Crystal, Symmetry, Case, Functional, Remark, Result
ordered PbSe0.5S0.5, No. 123, periodic 3/3 multilayer, LDA, -, volume 25.8 Å³/atom
LaCuAuGe2, No. 119, -, PBEsol, -, theoretical band gap 0.00 eV
NaLiTa2O6, R3, 1 + 1 superlattice, PBEsol, -, hole mass (harmonic mean over directions) 2.446 m_e; shear modulus (Hill average) 79.33 GPa; Young's modulus (Hill average) 194.6 GPa; highest zone-centre vibration of the computed cell 923.0 cm⁻¹; Poisson's ratio (Hill average) 0.227; longitudinal speed of sound in a polycrystal 5.597 km/s
Co2PtPdCu2, No. 115, -, LDA, doubtful: it includes the strain energy of another functional's geometry, energy of formation 0.66 eV/atom
Pd2S, No. 194, -, optPBE-vdW, -, energy of formation -0.18 eV/atom
HfTiSeTe3, No. 6, -, HSE06+D3(BJ), -, theoretical band gap 0.00 eV
K6OS2, No. 164, -, LDA, -, onset of strong absorption (10 per μm) 2.952 eV; reflectance at 589 nm 14.06 %; refractive index at 589 nm 2.191; extinction coefficient at 589 nm 0.128; refractive index at 193 nm 1.204; extinction coefficient at 193 nm 1.259
CdI2-type hafnium ditelluride, -, -, r2SCAN+D3(BJ), -, bulk modulus 26 GPa
ZnSiSbAs, Pc, 2 + 2 superlattice, PBEsol, -, volume 24.1 Å³/atom
TiGeO4, I41/a, -, WC, doubtful, hole mass (harmonic mean over directions) 2.634 m_e
Cu2TlInSe4, I-4, 1 + 1 superlattice, r2SCAN+D3(BJ), -, density of states within about 0.4 eV of the Fermi level 0.147 states/eV per atom
Rb2Cu2SSe, No. 38, -, r2SCAN, doubtful, hole mass (harmonic mean over directions) 0.640 m_e
Dy2VAsO8, I-4m2, 1 + 1 superlattice, MACE-MPA-0 (machine-learned potential), -, volume 13.7 Å³/atom
Hf2C, No. 227, -, r2SCAN, -, density of states within about 0.4 eV of the Fermi level 0.366 states/eV per atom
YTi2Co, P21/m, -, r2SCAN, -, volume 18.6 Å³/atom
Pd2AgGa, No. 123, -, r2SCAN+D3(BJ)-ATM, -, volume 15.0 Å³/atom